Simulation summary

Task: estimate the DFT (PBEsol) result for Ge2Bi2SeTe4 (Cm, monoclinic) (+1% biaxial strain in the (001) plane).
Answer: lattice parameter a 13.58 Å, b lattice parameter 6.102 Å, lattice parameter c 9.419 Å, volumetric mass density 6.894 g/cc, mean nearest-neighbour (NN) spacing 2.835 Å and minimum first-shell coordination distance d_min of Se 2.822 Å

Q: What does PET-OMAD-S (machine-learned potential) give for SnNbC2 (R3m, rhombohedral)?
A: The C44 is 26.63 GPa, the polycrystalline Poisson's ratio ν (Hill average) is 0.362, the longitudinal acoustic velocity (polycrystalline average) is 5.825 km/s, the v_t (polycrystal) is 2.710 km/s and the elastic-constant Debye temperature T_D is 368.5 K.

Task: estimate the DFT (PBE) result for AlBa3As3 (Cmce, orthorhombic) (+0.75% shear strain between [010] and [001]).
Answer: average electron effective mass 0.67 m_e

Q: What does optB88-vdW give for In2AlPSb2 (Cm)?
A: The calculated bandgap is 0.00 eV.